Relaxed structures from a DFT study of CH3 adsorbed on Ru(10-15) precovered with 1.8 (Cp) per nm²

They can include metastable forms and reference structures, such as a clean host or a free molecule. Learned potentials proposed many of the starting structures, and made any amorphous part.

A slab (C16H18Ru100), relaxed in rev-vdW-DF2 with the first 50 atoms held:
134
Lattice="14.2115 0 0 -6.4626 11.9131 0 0 0 22.5" pbc="T T F"
Ru 7.378 0.919 6
Ru 6.086 3.301 6
Ru 4.793 5.684 6
Ru 3.501 8.067 6
Ru 2.208 10.449 6
Ru 0.273 0.148 6.134
Ru -1.02 2.53 6.134
Ru -2.312 4.913 6.134
Ru -3.605 7.296 6.134
Ru -4.897 9.678 6.134
Ru 4.793 1.058 6.804
Ru 3.501 3.441 6.804
Ru 2.208 5.824 6.804
Ru 0.916 8.206 6.804
Ru -0.377 10.589 6.804
Ru 11.899 0.287 6.937
Ru 10.607 2.67 6.937
Ru 9.314 5.053 6.937
Ru 8.022 7.435 6.937
Ru 6.729 9.818 6.937
Ru 2.208 1.198 7.607
Ru 0.916 3.581 7.607
Ru -0.377 5.963 7.607
Ru -1.669 8.346 7.607
Ru -2.962 10.729 7.607
Ru 9.314 0.427 7.741
Ru 8.022 2.81 7.741
Ru 6.729 5.192 7.741
Ru 5.437 7.575 7.741
Ru 4.144 9.957 7.741
Ru -0.377 1.338 8.411
Ru -1.669 3.72 8.411
Ru -2.962 6.103 8.411
Ru -4.254 8.485 8.411
Ru -5.547 10.868 8.411
Ru 6.729 0.567 8.544
Ru 5.437 2.949 8.544
Ru 4.144 5.332 8.544
Ru 2.852 7.714 8.544
Ru 1.559 10.097 8.544
Ru 11.25 1.477 9.214
Ru 9.957 3.86 9.214
Ru 8.665 6.242 9.214
Ru 7.372 8.625 9.214
Ru 6.08 11.008 9.214
Ru 4.144 0.706 9.348
Ru 2.852 3.089 9.348
Ru 1.559 5.471 9.348
Ru 0.267 7.854 9.348
Ru -1.026 10.237 9.348
Ru 8.677 1.618 10.012
Ru 7.377 4.001 10.008
Ru 6.08 6.381 10.018
Ru 4.791 8.768 10.011
Ru 3.5 11.156 10.014
Ru 1.568 0.851 10.115
Ru 0.276 3.232 10.127
Ru -1.016 5.612 10.115
Ru -2.307 8.002 10.132
Ru -3.599 10.376 10.131
Ru 6.083 1.755 10.788
Ru 4.792 4.138 10.782
Ru 3.495 6.526 10.78
Ru 2.209 8.906 10.788
Ru 0.912 11.291 10.783
Ru 10.598 5.75 10.931
Ru 9.297 8.125 10.95
Ru 8.016 10.514 10.928
Ru 13.176 0.97 10.954
Ru 11.88 3.372 10.952
Ru 3.475 1.887 11.638
Ru 2.159 4.262 11.608
Ru 0.893 6.654 11.635
Ru -0.395 9.043 11.621
Ru 10.582 1.116 11.734
Ru 9.286 3.497 11.723
Ru 7.998 5.89 11.697
Ru 6.708 8.26 11.7
Ru 5.404 10.639 11.728
Ru -1.691 11.422 11.652
Ru 0.871 2.045 12.327
Ru -0.395 4.381 12.329
Ru -1.667 6.799 12.313
Ru -2.993 9.17 12.333
Ru -4.265 11.576 12.315
Ru 7.964 1.222 12.48
Ru 6.705 3.595 12.458
Ru 4.076 8.423 12.464
Ru 2.831 10.781 12.458
Ru 5.425 6.019 12.555
Ru 12.595 2.209 13.084
Ru 10.037 6.929 13.133
Ru 8.688 9.396 13.129
Ru 5.493 1.413 13.222
Ru 4.147 3.769 13.24
Ru 11.312 4.594 13.156
Ru 2.84 6.181 13.245
Ru 7.43 11.739 13.155
Ru 1.571 8.574 13.252
Ru 0.291 10.982 13.285
C 5.935 5.466 14.733
C 5.237 6.712 14.743
H 7.015 5.37 14.827
H 5.721 7.684 14.841
C 0.847 9.864 15.041
H 9.029 3.995 15.093
C 4.992 4.395 15.108
C 9.837 4.724 15.078
C 9.654 6.174 15.126
C 3.834 6.468 15.119
C -3.235 6.758 15.143
C 7.802 9.495 15.109
C -5.175 10.245 15.147
H 5.655 10.223 15.083
C 6.715 10.474 15.065
C -2.272 5.644 15.15
H 1.5 8.941 15.219
C -5.541 11.671 15.155
H 1.63 0.565 15.335
C 11.216 4.413 15.302
C 3.693 5.027 15.272
H -1.206 5.765 15.336
C 7.248 11.781 15.303
H 8.748 6.642 15.513
H -2.979 7.748 15.521
H 7.665 8.48 15.484
H -0.129 9.624 15.496
H -4.221 9.889 15.537
H 13.157 0.742 15.649
H 11.614 3.459 15.646
H 1.369 10.643 15.619
H 5.311 3.522 15.682
H 3.266 7.185 15.716
H 2.856 4.559 15.79

A slab (C16H18Ru100), relaxed in rev-vdW-DF2 with the first 50 atoms held:
134
Lattice="14.2115 0 0 -6.4626 11.9131 0 0 0 22.5" pbc="T T F"
Ru 7.378 0.919 6
Ru 6.086 3.301 6
Ru 4.793 5.684 6
Ru 3.501 8.067 6
Ru 2.208 10.449 6
Ru 0.273 0.148 6.134
Ru -1.02 2.53 6.134
Ru -2.312 4.913 6.134
Ru -3.605 7.296 6.134
Ru -4.897 9.678 6.134
Ru 4.793 1.058 6.804
Ru 3.501 3.441 6.804
Ru 2.208 5.824 6.804
Ru 0.916 8.206 6.804
Ru -0.377 10.589 6.804
Ru 11.899 0.287 6.937
Ru 10.607 2.67 6.937
Ru 9.314 5.053 6.937
Ru 8.022 7.435 6.937
Ru 6.729 9.818 6.937
Ru 2.208 1.198 7.607
Ru 0.916 3.581 7.607
Ru -0.377 5.963 7.607
Ru -1.669 8.346 7.607
Ru -2.962 10.729 7.607
Ru 9.314 0.427 7.741
Ru 8.022 2.81 7.741
Ru 6.729 5.192 7.741
Ru 5.437 7.575 7.741
Ru 4.144 9.957 7.741
Ru -0.377 1.338 8.411
Ru -1.669 3.72 8.411
Ru -2.962 6.103 8.411
Ru -4.254 8.485 8.411
Ru -5.547 10.868 8.411
Ru 6.729 0.567 8.544
Ru 5.437 2.949 8.544
Ru 4.144 5.332 8.544
Ru 2.852 7.714 8.544
Ru 1.559 10.097 8.544
Ru 11.25 1.477 9.214
Ru 9.957 3.86 9.214
Ru 8.665 6.242 9.214
Ru 7.372 8.625 9.214
Ru 6.08 11.008 9.214
Ru 4.144 0.706 9.348
Ru 2.852 3.089 9.348
Ru 1.559 5.471 9.348
Ru 0.267 7.854 9.348
Ru -1.026 10.237 9.348
Ru 8.67 1.619 10.005
Ru 7.379 4.01 10.009
Ru 6.087 6.383 10.022
Ru 4.796 8.77 10.014
Ru 3.499 11.149 10.021
Ru 1.562 0.853 10.123
Ru 0.27 3.227 10.123
Ru -1.016 5.617 10.123
Ru -2.312 7.996 10.126
Ru -3.6 10.38 10.114
Ru 6.08 1.758 10.786
Ru 4.792 4.137 10.773
Ru 3.492 6.521 10.792
Ru 2.206 8.904 10.77
Ru 0.92 11.29 10.78
Ru 13.166 0.986 10.927
Ru 11.892 3.365 10.933
Ru 9.298 8.128 10.943
Ru 8.014 10.517 10.944
Ru 10.591 5.741 10.952
Ru 3.468 1.88 11.638
Ru 2.15 4.253 11.613
Ru 0.883 6.65 11.645
Ru -0.426 9.031 11.621
Ru -1.696 11.417 11.646
Ru 10.588 1.113 11.698
Ru 9.283 3.5 11.719
Ru 8.015 5.89 11.715
Ru 6.703 8.273 11.719
Ru 5.433 10.654 11.712
Ru 0.864 1.989 12.343
Ru -0.388 4.413 12.32
Ru -1.721 6.802 12.337
Ru -3.013 9.166 12.339
Ru -4.27 11.562 12.323
Ru 7.961 1.279 12.453
Ru 6.708 3.604 12.453
Ru 5.43 6.022 12.55
Ru 4.109 8.401 12.45
Ru 2.82 10.786 12.538
Ru 12.58 2.224 13.143
Ru 9.999 6.99 13.094
Ru 8.688 9.367 13.119
Ru 7.47 11.666 13.133
Ru 5.46 1.435 13.208
Ru 4.142 3.769 13.227
Ru 11.306 4.59 13.153
Ru 2.859 6.165 13.247
Ru 1.499 8.56 13.227
Ru 0.26 10.994 13.268
C 5.988 5.367 14.724
C 5.358 6.649 14.725
C 2.868 11.349 14.701
H 10.1 0.2 14.799
H 7.066 5.22 14.809
C 3.135 9.942 14.811
H 5.905 7.584 14.851
H 4.142 9.528 14.913
C 7.687 10.53 14.932
H 9.693 2.655 15.122
C 10.709 3.045 15.128
C 4.995 4.347 15.1
C 3.937 6.473 15.09
H 8.279 9.553 15.073
C 1.455 11.56 15.075
C 11.911 2.237 15.196
C -1.185 3.152 15.151
C -1.734 4.517 15.153
C 1.918 9.249 15.215
C 11.048 4.428 15.288
C 3.725 5.041 15.256
C 0.882 10.272 15.338
H 6.673 10.285 15.291
H -1.141 5.404 15.372
H 7.551 0.585 15.491
H -0.168 2.922 15.465
H 11.94 1.212 15.567
H 10.376 5.21 15.641
H -6.021 11.217 15.631
H 5.267 3.461 15.678
H 3.425 7.203 15.717
H 2.875 4.618 15.791
H 1.913 8.354 15.84
H -0.059 10.104 15.863

A slab (C16H18Ru100), relaxed in rev-vdW-DF2 with the first 50 atoms held:
134
Lattice="14.2115 0 0 -6.4626 11.9131 0 0 0 22.5" pbc="T T F"
Ru 7.378 0.919 6
Ru 6.086 3.301 6
Ru 4.793 5.684 6
Ru 3.501 8.067 6
Ru 2.208 10.449 6
Ru 0.273 0.148 6.134
Ru -1.02 2.53 6.134
Ru -2.312 4.913 6.134
Ru -3.605 7.296 6.134
Ru -4.897 9.678 6.134
Ru 4.793 1.058 6.804
Ru 3.501 3.441 6.804
Ru 2.208 5.824 6.804
Ru 0.916 8.206 6.804
Ru -0.377 10.589 6.804
Ru 11.899 0.287 6.937
Ru 10.607 2.67 6.937
Ru 9.314 5.053 6.937
Ru 8.022 7.435 6.937
Ru 6.729 9.818 6.937
Ru 2.208 1.198 7.607
Ru 0.916 3.581 7.607
Ru -0.377 5.963 7.607
Ru -1.669 8.346 7.607
Ru -2.962 10.729 7.607
Ru 9.314 0.427 7.741
Ru 8.022 2.81 7.741
Ru 6.729 5.192 7.741
Ru 5.437 7.575 7.741
Ru 4.144 9.957 7.741
Ru -0.377 1.338 8.411
Ru -1.669 3.72 8.411
Ru -2.962 6.103 8.411
Ru -4.254 8.485 8.411
Ru -5.547 10.868 8.411
Ru 6.729 0.567 8.544
Ru 5.437 2.949 8.544
Ru 4.144 5.332 8.544
Ru 2.852 7.714 8.544
Ru 1.559 10.097 8.544
Ru 11.25 1.477 9.214
Ru 9.957 3.86 9.214
Ru 8.665 6.242 9.214
Ru 7.372 8.625 9.214
Ru 6.08 11.008 9.214
Ru 4.144 0.706 9.348
Ru 2.852 3.089 9.348
Ru 1.559 5.471 9.348
Ru 0.267 7.854 9.348
Ru -1.026 10.237 9.348
Ru 8.667 1.624 10.014
Ru 7.378 4 10.023
Ru 6.088 6.386 10.008
Ru 4.792 8.77 10.007
Ru 3.5 11.146 10.005
Ru 1.567 0.851 10.132
Ru 0.273 3.236 10.113
Ru -1.006 5.613 10.128
Ru -2.306 8.006 10.12
Ru -3.607 10.38 10.123
Ru 6.082 1.752 10.78
Ru 4.786 4.143 10.784
Ru 3.497 6.526 10.787
Ru 2.213 8.907 10.787
Ru 0.905 11.287 10.78
Ru 13.181 0.983 10.933
Ru 11.887 3.357 10.947
Ru 10.586 5.739 10.926
Ru 9.309 8.128 10.92
Ru 7.998 10.514 10.938
Ru 3.453 1.872 11.612
Ru 2.179 4.273 11.648
Ru 0.904 6.653 11.648
Ru -0.392 9.056 11.628
Ru -1.696 11.411 11.642
Ru 10.565 1.114 11.719
Ru 9.308 3.5 11.718
Ru 7.996 5.891 11.719
Ru 6.696 8.258 11.727
Ru 5.409 10.636 11.712
Ru 0.905 2.041 12.313
Ru -0.425 4.418 12.334
Ru -1.679 6.757 12.311
Ru -4.319 11.573 12.33
Ru -2.98 9.164 12.38
Ru 7.989 1.198 12.464
Ru 5.381 6.039 12.458
Ru 4.096 8.39 12.472
Ru 2.834 10.779 12.452
Ru 6.717 3.648 12.554
Ru 11.3 4.594 13.077
Ru 10.005 6.958 13.119
Ru 8.715 9.328 13.117
Ru 7.39 11.784 13.135
Ru 5.448 1.392 13.247
Ru 12.586 2.212 13.155
Ru 4.136 3.801 13.243
Ru 2.89 6.214 13.222
Ru 1.594 8.56 13.257
Ru 0.317 10.955 13.283
C -2.983 9.108 14.62
C 7.217 3.136 14.744
C 6.532 4.387 14.741
H 8.299 3.034 14.839
H 7.027 5.356 14.828
C -3.187 7.679 14.947
H -2.043 9.608 14.873
C -4.271 9.769 14.917
H 10.778 0.39 14.951
C 11.804 0.747 15.02
C 0.986 9.904 15.046
C 6.263 2.073 15.112
C 5.124 4.157 15.112
C 6.506 11.793 15.114
C -0.091 0.745 15.191
C -0.584 2.131 15.212
H -2.369 7.021 15.245
H 1.665 8.988 15.196
H -4.325 10.821 15.197
C 12.193 2.1 15.275
C 4.968 2.719 15.273
C 9.647 7.475 15.286
C 8.973 8.771 15.273
H 6.444 10.751 15.43
H 0.035 2.989 15.47
H 0.885 0.476 15.592
H 11.533 2.906 15.599
H 0.055 9.658 15.588
H 1.548 10.681 15.589
H 6.568 1.204 15.7
H 4.554 4.888 15.69
H 4.13 2.261 15.799
H 9.244 6.593 15.786
H 8.024 8.954 15.778

A slab (C16H18Ru100), relaxed in rev-vdW-DF2 with the first 50 atoms held:
134
Lattice="14.2115 0 0 -6.4626 11.9131 0 0 0 22.5" pbc="T T F"
Ru 7.378 0.919 6
Ru 6.086 3.301 6
Ru 4.793 5.684 6
Ru 3.501 8.067 6
Ru 2.208 10.449 6
Ru 0.273 0.148 6.134
Ru -1.02 2.53 6.134
Ru -2.312 4.913 6.134
Ru -3.605 7.296 6.134
Ru -4.897 9.678 6.134
Ru 4.793 1.058 6.804
Ru 3.501 3.441 6.804
Ru 2.208 5.824 6.804
Ru 0.916 8.206 6.804
Ru -0.377 10.589 6.804
Ru 11.899 0.287 6.937
Ru 10.607 2.67 6.937
Ru 9.314 5.053 6.937
Ru 8.022 7.435 6.937
Ru 6.729 9.818 6.937
Ru 2.208 1.198 7.607
Ru 0.916 3.581 7.607
Ru -0.377 5.963 7.607
Ru -1.669 8.346 7.607
Ru -2.962 10.729 7.607
Ru 9.314 0.427 7.741
Ru 8.022 2.81 7.741
Ru 6.729 5.192 7.741
Ru 5.437 7.575 7.741
Ru 4.144 9.957 7.741
Ru -0.377 1.338 8.411
Ru -1.669 3.72 8.411
Ru -2.962 6.103 8.411
Ru -4.254 8.485 8.411
Ru -5.547 10.868 8.411
Ru 6.729 0.567 8.544
Ru 5.437 2.949 8.544
Ru 4.144 5.332 8.544
Ru 2.852 7.714 8.544
Ru 1.559 10.097 8.544
Ru 11.25 1.477 9.214
Ru 9.957 3.86 9.214
Ru 8.665 6.242 9.214
Ru 7.372 8.625 9.214
Ru 6.08 11.008 9.214
Ru 4.144 0.706 9.348
Ru 2.852 3.089 9.348
Ru 1.559 5.471 9.348
Ru 0.267 7.854 9.348
Ru -1.026 10.237 9.348
Ru 8.676 1.617 10.006
Ru 7.383 4.007 10.013
Ru 6.085 6.38 10.019
Ru 4.794 8.769 10.005
Ru 3.497 11.153 10.018
Ru 1.57 0.846 10.118
Ru 0.273 3.241 10.125
Ru -1.016 5.613 10.117
Ru -2.31 7.996 10.122
Ru -3.608 10.378 10.121
Ru 6.08 1.759 10.784
Ru 4.789 4.144 10.783
Ru 3.497 6.527 10.773
Ru 2.203 8.904 10.793
Ru 0.907 11.293 10.773
Ru 13.17 0.983 10.925
Ru 11.878 3.357 10.922
Ru 10.608 5.74 10.942
Ru 9.299 8.123 10.929
Ru 8.015 10.518 10.923
Ru 3.472 1.881 11.65
Ru 2.165 4.259 11.621
Ru 0.883 6.645 11.649
Ru -0.428 9.015 11.614
Ru -1.704 11.412 11.643
Ru 10.6 1.131 11.718
Ru 9.296 3.499 11.733
Ru 8.009 5.88 11.71
Ru 6.701 8.271 11.714
Ru 5.415 10.632 11.718
Ru 0.855 2.059 12.321
Ru -1.688 6.796 12.323
Ru -2.991 9.125 12.329
Ru -0.45 4.394 12.35
Ru 4.119 8.397 12.446
Ru -4.286 11.556 12.392
Ru 7.974 1.277 12.451
Ru 6.708 3.6 12.452
Ru 5.423 6.019 12.547
Ru 2.84 10.803 12.547
Ru 12.569 2.215 13.083
Ru 11.285 4.648 13.141
Ru 10.005 6.915 13.105
Ru 8.692 9.343 13.12
Ru 7.398 11.732 13.119
Ru 5.477 1.413 13.206
Ru 2.837 6.126 13.228
Ru 1.562 8.565 13.248
Ru 0.249 10.952 13.23
Ru 4.191 3.747 13.266
C -4.339 11.535 14.638
C 5.979 5.668 14.701
C 3.328 10.403 14.723
C 2.604 11.634 14.721
H 9.534 0.703 14.803
H 7.053 5.833 14.797
C 5.004 6.715 14.792
H 4.411 10.342 14.836
H 3.054 0.148 14.883
C 10.41 5.464 14.921
H 5.263 7.771 14.9
C -4.486 10.097 14.944
C 0.811 0.231 14.956
C 5.313 4.401 15.07
H 9.916 6.492 15.063
C 2.402 9.313 15.088
C 1.206 11.364 15.099
C 3.715 6.141 15.183
H -3.641 9.464 15.219
H 0.704 1.272 15.263
C 3.929 4.701 15.317
H 9.645 4.744 15.255
C 8.359 9.828 15.282
C 1.087 9.922 15.254
C 7.636 11.098 15.283
H 5.853 3.567 15.518
H -2.955 5.497 15.625
H 7.079 0.166 15.677
H 2.732 8.489 15.72
H 3.003 6.662 15.826
H 7.997 8.928 15.781
H 0.268 9.441 15.788
H 6.673 11.241 15.776
H 3.237 4.05 15.854
